Calculated properties

Task: estimate the r2SCAN+rVV10 result for ordered CsI<sub>0.25</sub>Br<sub>0.75</sub> (Cmmm).
Answer: field gradient Vzz (I) 0.78 ×10²¹ V/m², field gradient's asymmetry (I) 0.83, quadrupole coupling size (I) 13.0 MHz and highest NQR line (I) 3.54 MHz